Computed values

We ran r2SCAN+rVV10 on Be8Zn2PoTe9 (P1) and found that its enthalpy of formation is -0.43 eV atom⁻¹.
When Mg2K3Cl7 (I4/mmm) is calculated with r2SCAN+rVV10, the shear modulus G is 15 GPa and the elastic modulus (E) is 39 GPa.
When SiC (I-43d) is calculated with G₀W₀@r2SCAN, the calculated spin-orbit-corrected G0W0 minimum direct gap is 1.53 eV and the smallest vertical gap minus band gap by single-shot GW including spin-orbit effects is 0.00 eV.
When AuCs5I4 (C2/m) is calculated with r2SCAN+rVV10, the effective mass of electrons is 1.00 m0.
When BaSr3In2O6Cl2 (Cmm2) is calculated with r2SCAN+rVV10, the density is 5.37 g/cc, the energy above the lowest-energy combination of other phases is 24 meV per atom and the cohesive energy E_c is 5.02 eV atom⁻¹.
When the (13-1) face of MgBaLi2Te3 (C2/m) is calculated with DFT-r2SCAN, the surface formation energy is 0.28 J/m2.
When B20 CrGe is calculated with DFT-PBEsol, the largest atomic magnetic moment is 0.70 Bohr magnetons, the saturation magnetization is 0.33 T, the abs((N_↑ − N_↓)/(N_↑ + N_↓)) at E_F is 28 % and the energy of the lowest non-ferromagnetic order relative to the ferromagnetic state is 5 meV per magnetic atom.
We ran r2SCAN+rVV10 on Sn2Cu2Sr3P4 (R-3m) and found that its enthalpy of formation is -0.81 eV atom⁻¹.